Cd2Hg8S5Se5 (space group P1), Cl substituting for Se (site 2 of 5), 1 in 10
functional: r²SCAN
unit-cell parameter a: 4.289 angstrom
b: 8.623 angstrom
lattice parameter c: 15.41 angstrom
mean dopant-site bond length (CN = 4): 2.900 angstrom
relative change in mean atomic volume: 1.080 %

beta-GaS (space group P63/mmc), Ge substituting for S, 1 in 16
functional: TM
remark: doubtful: it includes the strain energy of another functional's geometry
substitution energy E_sub: 3.43 eV

K2PdF3Br (space group Amm2)
functional: HSE06
calculated direct gap E_g,dir: 2.797 eV

Ti7CuAl6 (space group P2/m), neutral Ti monovacancy (VTi) (site 2 of 4), cell size N_atoms = 28
functional: HSE06
average DOS within approximately ±0.4 eV of the Fermi level: 0.625 states/eV per atom

ordered Ge1.5Si1.5C2 (space group Imm2), substitutional In impurity at the Ge site (InGe) (site 1 of 3), on 1 of 15 sublattice sites
functional: GFN1-xTB (tight binding)
average DOS within approximately ±0.4 eV of the Fermi level: 0.127 states/eV per atom

MgHfSn2 (space group R-3m), (11-20) surface plane, 8.3 Å thick film
functional: r2SCAN+SOC
remark: doubtful: it includes the strain energy of another functional's geometry
surface formation energy: 0.87 J m-2

Cs2Hg2Br2ICl3 (space group Pm)
functional: HSE12
remark: doubtful: it includes the strain energy of another functional's geometry
enthalpy of mixing ΔH_mix from the P21/m end members CsHgBrI2 and CsHgBrCl2: 3.340 meV/atom

TiRhPtAu (space group I-4m2), substitutional Li impurity at the Au site (LiAu), on 1 of 8 sublattice sites
functional: MACE-MPA-0 (machine-learned potential)
substitution energy E_sub: -0.31 eV

CaNiO3 (space group I4/mcm), (100) surface plane, 5.0 Å thick film
functional: PBEsol+DMFT
maximum long-time d-shell magnetic moment in the paramagnetic phase: 0.041 μ_B
max. instantaneous d moment: 1.274 μ_B

Zn6S5Se (space group R3)
functional: PBEsol
calculated band gap: 1.97 eV

SrCaGe (space group P4/nmm), (100) surface, 22.0 Å film
functional: r²SCAN
calculated band gap: 0.47 eV

HfZrCSi, (110) film, about 12 Å thick (on the ordered crystal's own axes)
functional: HSE06
remark: doubtful
E_vac − E_F: 4.71 eV

åkermanite-type Ba2CoGe2O7, neutral O monovacancy (VO) (next to 1 Co and 1 Ge), cell size N_atoms = 24
functional: PBEsol
total magnetization of the cell: 6 μ_B
maximum atom-resolved spin moment: 2.435 μ_B

FeRh2Pt (space group P4/mmm), neutral Fe monovacancy (VFe), cell size N_atoms = 32
functional: r²SCAN
average DOS within approximately ±0.4 eV of the Fermi level: 0.806 states/eV per atom
spin polarisation of the electronic states near the Fermi level: -1.90 %
total magnetization of the cell: 30.14 μ_B
maximum atom-resolved spin moment: 3.492 μ_B

Cs4CrTe4 (space group I-42m), (110) surface plane, 10.6 Å thick film
functional: HSE06
net magnetization: 0.22 μB per atom

Cu2HgSiSe2Te2 (space group Fmm2), Sb substituting for Hg, 1 in 4
functional: MS-PBEl
remark: doubtful: it includes the strain energy of another functional's geometry
substitution energy E_sub: 1.15 eV